Calculated properties

Task: estimate the DFT-PBEsol result for In-site Sn in Li2AgInCl6 in R3 (1 in 4).
Answer: substitution energy 1.03 eV

Q: What does DFT-r2SCAN give for Hf substituting for Sn in stannite Cu2HgSnSe4 in I-42m (1 in 4)?
A: The substitution energy is -2.15 eV.

Task: estimate the DFT-r2SCAN result for Bi substituting for Se in a sheet of Sn2S3Se (1 in 6).
Answer: substitution energy 2.16 eV

Q: What does DFT-PBEsol give for Ge substituting for Al in La2FeAlO6 in C2/m (1 in 4) (remark: not the ground state)?
A: The substitution energy is 3.54 eV.

Q: What does DFT-r2SCAN give for La-site Y in La2Pd3AuAs4 in C222 (1 in 6)?
A: The substitution energy is 0.94 eV.

Task: estimate the OFR2 result for Ba-site Cs in BaHgSnS4 in Ama2 (1 in 4) (remark: doubtful: it includes the strain energy of another functional's geometry).
Answer: substitution energy 3.71 eV

Task: estimate the DFT-r2SCAN result for Se-site Nb in cupric selenate (CuSeO4) in C2/c (1 in 6).
Answer: substitution energy -5.42 eV

Q: What does r2SCAN+rVV10 give for Sc-site Cd in La2ScTaO7 in Imma (1 in 4)?
A: The substitution energy is 8.32 eV.

Q: What does vdW-DF-cx give for Te-site Sb (site 2 of 2) in RbScTe2 in R3m (1 in 14) (remark: doubtful: it includes the strain energy of another functional's geometry)?
A: The substitution energy is 1.75 eV.

Q: What does DFT-PBEsol give for Sb-site Bi (6-fold site) in potassium vanadium antimonide (KV3Sb5) in P6/mmm (1 in 15)?
A: The substitution energy is 0.67 eV.

Q: What does DFT-r2SCAN give for Se-site As in TaPtSe2Te2 in P-3m1 (1 in 8) (remark: doubtful: it includes the strain energy of another functional's geometry)?
A: The substitution energy is 0.47 eV.

Q: What does DFT-PBEsol give for Pd-site Mn in TaPd in P4/nmm (1 in 16)?
A: The substitution energy is 1.12 eV.

Task: estimate the rVV10 result for Sn-site Sb in PbSnS2 in R-3m (1 in 7) (remark: doubtful: it includes the strain energy of another functional's geometry).
Answer: substitution energy 1.20 eV

Q: What does DFT-PBEsol give for Ta substituting for Ti (3-fold site) in Hf2Ti3Al2C3 in R-3m (1 in 12)?
A: The substitution energy is 0.06 eV.

Q: What does r2SCAN+rVV10 give for Nb-site Ni in D022 niobium trialuminide (1 in 9)?
A: The substitution energy is 1.91 eV.

Q: What does DFT (LDA) give for Ge substituting for C (next to 2 Mo, 1 Ti and 3 Zr) in Zr2TiMoC4 in P-1 (1 in 16) (remark: doubtful: it includes the strain energy of another functional's geometry)?
A: The substitution energy is 2.45 eV.

Task: estimate the DFT (LDA) result for Mo-site Si in molybdenum diarsenide (MoAs2) in C2/m (1 in 12) (remark: doubtful: it includes the strain energy of another functional's geometry).
Answer: substitution energy 2.90 eV

Q: What does optB88-vdW give for Au-site Cd in Ba3Au2Zn2As4 in P-3m1 (1 in 6) (remark: doubtful: it includes the strain energy of another functional's geometry)?
A: The substitution energy is 0.99 eV.

Task: estimate the DFT-HSE06 result for Cu-site Re in L12 PtCu3 (1 in 24).
Answer: substitution energy 1.67 eV

Task: estimate the DFT-HSE06 result for Ra substituting for Cs in CsZn4As3 in P4/mmm (1 in 4) (remark: doubtful: it includes the strain energy of another functional's geometry).
Answer: substitution energy -0.36 eV

Task: estimate the vdW-DF-cx result for Mo-site Co (site 2 of 2) in α-nickel(II) molybdate (1 in 4) (remark: doubtful: it includes the strain energy of another functional's geometry).
Answer: substitution energy 6.06 eV

Q: What does r2SCAN+D3(BJ)+SOC give for Au-site Ca in L12 AuCu3 (1 in 8)?
A: The substitution energy is 1.18 eV.

Q: What does DFT-PBEsol give for As substituting for Te (next to 3 Mg and 1 Zn) in MgZn2SeTe2 in P3m1 (1 in 18)?
A: The substitution energy is 1.41 eV.

Task: estimate the AM05 result for F-site O (site 2 of 3) in Pd2F5 in P-1 (1 in 20) (remark: doubtful: it includes the strain energy of another functional's geometry).
Answer: substitution energy 1.61 eV

Task: estimate the DFT-PBEsol result for Mn substituting for Fe in L10 NiFe in P4/mmm (1 in 16).
Answer: substitution energy 0.31 eV

Q: What does DFT-HSE06 give for Zr substituting for Sc (8-fold site) in Sc4IrPt2Zn in R-3m (1 in 16)?
A: The substitution energy is 0.64 eV.

Q: What does DFT-r2SCAN give for C-site N in RbC2O2 in P-1 (1 in 12)?
A: The substitution energy is 2.05 eV.

Q: What does DFT-HSE06 give for Te-site As (site 6 of 6) in Cd2ZnTe3 in P1 (1 in 12) (remark: doubtful: it includes the strain energy of another functional's geometry)?
A: The substitution energy is 1.81 eV.

Task: estimate the PET-OMat-S+D3(BJ) (machine-learned potential) result for P-site Si (4-fold site) in Na3Ca3AlP4 in P6_3mc (1 in 16).
Answer: substitution energy 2.31 eV

Q: What does DFT-r2SCAN give for Mn substituting for Ge in L12 Ni3Ge in Pm-3m (1 in 8)?
A: The substitution energy is 0.49 eV.

Q: What does DFT-r2SCAN give for vanadium-site Cr (6-fold site) in V3Mo3B4 in C2 (1 in 9)?
A: The substitution energy is 1.24 eV.

Q: What does r2SCAN+SOC give for Ta-site W (site 2 of 2) in ZrTa4C5 in I4/mmm (1 in 20) (remark: doubtful: it includes the strain energy of another functional's geometry)?
A: The substitution energy is 1.96 eV.